PBEsol gives PdAgCu2 (space group P4/mmm) (+0.75% biaxial strain in the (001) plane) an electronic density of states near the Fermi level (within about 0.2 eV) of 0.280 states/eV per atom, a Fermi-surface average of v_F of 8.411 10⁵ m/s, a ΔE vs. the undeformed cell of 0.332 meV per atom and a mean in-plane stress (negative in compression) of 0.624 GPa.